Formula & Symmetry & Functional & Result & measured \\
\hline
orthorhombic Bi$_2$SiO$_5$ & Cmc2$_1$ & r2SCAN & theoretical density 7.82 g/cc; signed distance to the hull of all other phases (positive above) 11 meV atom⁻¹; cohesive energy of the solid 4.91 eV per atom & - \\
Al$_2$V$_4$O$_9$ & P-3c1 & r2SCAN & theoretical density 4.68 g/cc; signed distance to the hull of all other phases (positive above) 34 meV atom⁻¹; cohesive energy of the solid 6.27 eV per atom & - \\
Ir$_2$Ge$_3$ & R-3c & r2SCAN & theoretical density 11.11 g/cc; signed distance to the hull of all other phases (positive above) 79 meV atom⁻¹; cohesive energy of the solid 5.42 eV per atom; D(E$_F$) 0.61 per eV per atom & - \\
TiVPbC & P-3m1 & PBEsol & theoretical density 9.06 g/cc; signed distance to the hull of all other phases (positive above) 80 meV atom⁻¹; D(E$_F$) 0.54 per eV per atom & - \\
TmAuGe & P63mc & r2SCAN & theoretical density 12.07 g/cc; signed distance to the hull of all other phases (positive above) -88 meV atom⁻¹; D(E$_F$) 0.10 per eV per atom & - \\
Ag$_2$HgSiSe$_2$S$_2$ & C2 & r2SCAN & theoretical density 5.80 g/cc; signed distance to the hull of all other phases (positive above) 37 meV atom⁻¹; cohesive energy of the solid 3.09 eV per atom & - \\
Na$_5$Gd$_4$Si$_4$O$_{16}$F & I-4 & r2SCAN & theoretical density 5.06 g/cc; signed distance to the hull of all other phases (positive above) -6 meV atom⁻¹; cohesive energy of the solid 6.04 eV per atom & - \\
BeO & P4$_2$/mnm & r2SCAN & theoretical density 2.92 g/cc; signed distance to the hull of all other phases (positive above) 15 meV atom⁻¹; cohesive energy of the solid 6.28 eV per atom & density = 2.69 g/cm³ (rutile, high-temperature form, above about 2050 C); BeO (P63mc): cohesive energy = 1172 kJ/mol (heats of formation) \\